Simulation summary

compound	symmetry	functional	polycrystalline longitudinal sound velocity [km/s]	shear sound speed (polycrystalline) [km/s]	Debye characteristic temperature from elastic data [K]
monoclinic WV2C3	Cm	DFT-PBEsol	7.846	4.431	693.5
cubic LiCdIrH6	F-43m	PET-MAD-S 1.6 (machine-learned potential)	3.917	1.994	325.8
In2GaAlSb3As	P1	DFT-PBEsol	4.007	2.225	237.8
cubic IrPdSi	F-43m	PET-OMat-S (machine-learned potential)	5.071	2.532	341.6